Formula; Symmetry; System; Method; Remark; Result
AlCTi3; R-3m; -; PBEsol; -; volume per atom 14.2 Å^3/atom
NH4At; P-43m; (110) surface, 12.3 Å film; HSE06; -; electron affinity χ 2.26 eV
LiO3Ru; C2/m; neutral Ru-on-Li antisite, supercell size: 30 atoms; HSE06; -; electronic density of states near the Fermi level (within about 0.4 eV) 0.299 states/eV per atom
Nb2W; -; (001) film, about 10 Å thick; LDA (VWN); -; electronic density of states near the Fermi level (within about 0.2 eV) 1.326 states/eV per atom
K2VCl3F; Immm; -; PBEsol; not the ground state; enthalpy of formation -1.90 eV/atom
MoCoNi2; I4/mmm; -; PET-OMat-S (machine-learned potential); without LO-TO splitting; top zone-centre optical mode 266 1/cm
N2Ti4Zn; Cmcm; neutral Ti monovacancy (4-fold site), supercell size: 42 atoms; PBEsol; -; electronic density of states near the Fermi level (within about 0.4 eV) 0.530 states/eV per atom
(10-10) Ni2SbSc surface; P63/mmc; 10.9 Å slab; HSE06; doubtful: it includes the strain energy of another functional's geometry; surface energy per unit area 1.81 J/m^2